Compound, Space group, System, Theory, Remark, Result
K4ZnP2, "R-3m, rhombohedral", -, HSE06 hybrid DFT, -, computed energy gap 1.69 eV
AgMg2InS4, "Pmn21, orthorhombic", -, r2SCAN meta-GGA, -, E_form -1.11 eV atom⁻¹
YAgSe2, "R3m, rhombohedral", -, r2SCAN meta-GGA, -, E_form -1.40 eV atom⁻¹
Ba2BiCl, "R-3m, rhombohedral", "gap: own, wavelength: 2000, thickness: 500", "r²SCAN+rVV10 with independent particles and r²SCAN+rVV10's gap, where absorption reaches 1 per μm", "by direct transitions alone, 0.16 eV above the indirect gap", optical absorption edge taken at α = 1 μm⁻¹ 1.10 eV
LiBeAs, "P4/nmm, tetragonal", -, HSE06 hybrid DFT, -, computed energy gap 1.57 eV
zirconium thallium carbide MAX phase, -, -, r2SCAN meta-GGA, -, E_form -0.75 eV atom⁻¹
TiNBr (titanium nitride bromide), "R-3m, rhombohedral", -, r²SCAN+D4, -, net spin moment 0.00 μB/atom
Rb2SnF6 (rubidium hexafluorostannate(IV)), "P-3m1, trigonal", -, r2SCAN meta-GGA, -, V/N 16.8 Å³ per atom